ZnCr2O4 (zinc chromite) in I4_1/amd, #141 ((001) biaxial strain, ε = +1.5%) was studied in DFT-LDA, where its me* equals 0.85 m0.

Within RPBE, BaPbSn2O6 in Pmm2, #25 is found to have a me* of 0.23 m0.

A two-dimensional crystal of ordered GeSe0.5Te0.5 was studied in rev-vdW-DF2 (remark: doubtful), where its me* equals 0.35 m0.

Within r2SCAN+D3(BJ)-ATM, La2YAl3O9 in P-3m1, #164 (uniaxial ε_[11-20] = +1.6%, ε⊥ = 0) is found to have a me* of 0.53 m0.

BiSeBr (bismuth selenobromide) in Pnma, #62 (with the lattice vectors of BiSeI) was studied in r2SCAN meta-GGA, where its me* equals 0.33 m0.

Within r2SCAN meta-GGA, TiSiO4 (titanium orthosilicate) in F-43m, #216 (under an applied pressure of 5 GPa) is found to have a me* of 3.50 m0.

Within revPBE, PbCaTiSnO6 in I-4, #82 is found to have a me* of 0.58 m0.

Within GGA-PBE, K3AgCr2O8 in P-3m1, #164 (remark: doubtful) is found to have a me* of 3.12 m0.

Within DFT-LDA, GeS in Cmcm is found to have a me* of 0.27 m0.

ordered Al0.25Ga0.75Sb in P3m1, #156 (under an applied pressure of 4 GPa) was studied in GGA-PBE (remark: doubtful: the gap is so narrow that the bands may be inverted), where its me* equals 0.05 m0.

CdZn3STe3 in Pm, #6 was studied in GGA-PBE, where its me* equals 0.09 m0.

MgZn5O6 in Cm (-0.75% biaxial strain in the (001) plane) was studied in GGA-PBE, where its me* equals 0.18 m0.

ZrPtS4 in C2/m, #12 was studied in r2SCAN+rVV10, where its me* equals 0.39 m0.

Within GGA-PBE, GaHfTaO6 in P4_2nm, #102 (under an applied pressure of 7.5 GPa) is found to have a me* of 0.80 m0.

Within r2SCAN meta-GGA, Ge4SeS3 in Pm is found to have a me* of 0.26 m0.

LaYGa2O6 in P4/mmm, #123 was studied in GGA-PBEsol, where its me* equals 0.54 m0.

Within GGA-PBEsol, ordered In0.375Al0.625N in P3m1, #156 is found to have a me* of 0.19 m0.

NbVO5 in Cm, #8 (+1.6% biaxial strain parallel to (001), zero out-of-plane strain) was studied in rSCAN (remark: doubtful), where its me* equals 2.74 m0.

Sn2GeSeTe2 in P3m1, #156 ((0001) biaxial strain, ε = -0.5%) was studied in GGA-PBEsol (remark: doubtful: the gap is so narrow that the bands may be inverted), where its me* equals 0.10 m0.

Within DFT-LDA, La2Ag2Ge3O10 in I4/mmm is found to have a me* of 0.23 m0.

Within GGA-PBE, Y2Sc2InN5 in R3m (-1.5% biaxial strain in the (11-20) plane) (remark: doubtful) is found to have a me* of 0.34 m0.

ordered Hf0.5Ti0.5O2 in Pmn2_1, #31 ([001], [010] shear strain component = +1.12%) was studied in DFT-LDA, where its me* equals 0.93 m0.

Hf3Si3N8 in Imm2, #44 (under an applied pressure of 16 GPa) was studied in GGA-PBEsol, where its me* equals 0.81 m0.

Ga7AlP8 in P-4m2 (+2.4% biaxial strain in the (001) plane) was studied in GGA-PBEsol, where its me* equals 0.32 m0.